atomic Cu adsorbed on Al/Cu-terminated θ-CuAl2(101) was studied in rev-vdW-DF2, where its smallest bond length between Cu of the adsorbate and Al of the surface equals 2.38 angstrom and its shortest adsorbate-surface Cu-Cu bond length equals 2.57 angstrom.